Computed values

Compound, Space group, System, Method, Remark, Result
RbYO2, R-3m, Mg on Y's site, HSE06, further charges may be stable, ε(+1/-1) − E_v 0.98 eV; E_c − ε(+1/-1) 4.18 eV
tetragonal Rb2SeI2Cl4, I4/m, "point defect V_{Cl}, in equilibrium with the phases into which the crystal would decompose", r2SCAN+rVV10 with HSE06 band edges, -, defect formation energy at the valence band maximum (q = +1) -0.10 eV; defect formation energy at the valence band maximum (q = 0) 0.73 eV; defect formation energy at the valence band maximum (q = -1) 2.12 eV
tetragonal Ag2MgSnS4, I-4, point defect V_{S}, r2SCAN with HSE06 band edges, further charges may be stable, ε(+2/+1) − E_v 0.42 eV; E_c − ε(+2/+1) 1.51 eV; ε(+1/0) − E_v 0.52 eV; donor ionization energy (+1/0) 1.41 eV
ZB InP, -, point defect Na_{i}, HSE06, -, donor ionization energy (+1/0) 0.00 eV